r²SCAN+rVV10 predicts that the reaction In(OCH3)2* + CH3OH(g) → In(OCH3)3* + H* (on O) at a top In atom (originally bonded to 5 O) on clean bixbyite In2O3(111) (cell area 1.78 nm²) (remark: not checked against measurements; a state may be metastable) has a reaction energy for uptake of the ligand of -0.98 eV. ωB97M-V//r²SCAN+rVV10 gives the reaction Zn* + pyridine(g) → Zn(py)* (py = pyridine) at a top Zn atom (originally bonded to 5 F) on ZnF2(110) (1.65 nm² cell) (remark: not checked against measurements) a reaction energy for uptake of the ligand of -1.68 eV. r²SCAN+rVV10 gives the reaction AlBr2* + F* + HBr(g) → AlBr3* + HF(g) at a top Al atom (originally bonded to 3 F and 3 O) on fluorinated α-Al2O3(0001), with 10.2 F per nm² (in a rebuilt form of the surface, 1.37 nm² cell) (remark: not checked against measurements; a state may be metastable; the starting site has a lower form; the surface has many rebuilt forms, and lower ones may exist) a reaction energy for uptake of the ligand of 0.48 eV. HSE06-D3(BJ)//r²SCAN+rVV10 predicts that the reaction Ga* + F* + CH3OH(g) → Ga(OCH3)* + HF(g) at a top Ga atom (originally bonded to 5 F) on GaF3(01-12) at its fivefold site (2.01 nm² cell) (remark: not checked against measurements) has a reaction energy for uptake of the ligand of -0.24 eV. r²SCAN+rVV10 gives the reaction Al(SCH3)2* + F* + CH3SH(g) → Al(SCH3)3* + HF(g) at the added Al atom (originally bonded to 5 F) on α-AlF3(01-12) with one added AlF3 unit (1.92 nm² cell) (remark: not checked against measurements) a reaction energy for uptake of the ligand of 0.89 eV. ωB97M-V//r²SCAN+rVV10 predicts that the reaction In(NMe2)* + F* + Ga(NMe2)3(g) → In(NMe2)2* + GaF(NMe2)2(g) at a top In atom (originally bonded to 6 F) on InF3(01-12) (1.17 nm² cell) (remark: not checked against measurements) has a reaction energy for uptake of the ligand of 0.08 eV. rev-vdW-DF2//r²SCAN+rVV10 gives the reaction Ni* + F* + Hacac(g) → Ni(acac)* + HF(g) at a top Ni atom (originally bonded to 5 F) on NiF2(110) facet (cell area 1.20 nm²) (remark: not checked against measurements) a reaction energy for uptake of the ligand of -0.61 eV. r²SCAN+rVV10 predicts that the reaction ZnCl2* + CH3CN(g) → ZnCl2(CH3CN)* at a top Zn atom (originally bonded to 3 O) on bare wz-ZnO(10-10) (cell area 1.34 nm²) (remark: not checked against measurements; a state may be metastable) has a reaction energy for uptake of the ligand of -0.81 eV. rev-vdW-DF2//r²SCAN+rVV10 gives the reaction Ga* + F* + SiCl4(g) → GaCl* + SiFCl3(g) at a top Ga atom (originally bonded to 3 F and 2 O) on fluorinated (010)-oriented beta-phase Ga2O3, fluorine areal density 11.6×10¹⁴ cm⁻² (cell area 1.37 nm²) (remark: not checked against measurements; the surface is metastable, as it has a lower form) a reaction energy for uptake of the ligand of -0.86 eV. ωB97M-V//r²SCAN+rVV10 predicts that the reaction HfBr2* + F* + SiBr4(g) → HfBr3* + SiFBr3(g) at the added Hf atom (originally bonded to 6 F) on HfF4(100) carrying one additional HfF4 formula unit (cell area 1.52 nm²) (remark: not checked against measurements) has a reaction energy for uptake of the ligand of -0.25 eV. rev-vdW-DF2//r²SCAN+rVV10 gives the reaction Cu* + Cl* + C2H6(g) → Cu(C2H5)* + HCl(g) at a top Cu atom (originally bonded to 4 Cl) on CuCl2(001) facet (cell area 1.67 nm²) (remark: not checked against measurements; a lower magnetic state may exist; a state may be metastable; an electron also moves, which the equation doesn't show; its electronic state is in doubt) a reaction energy for uptake of the ligand of 0.89 eV. RPBE//r²SCAN+rVV10 predicts that the reaction Zr* + NH3(g) → Zr(NH3)* at a top Zr atom (originally bonded to 6 F) on β-ZrF4(100) (1.54 nm² cell) (remark: not checked against measurements) has a reaction energy for uptake of the ligand of -0.78 eV.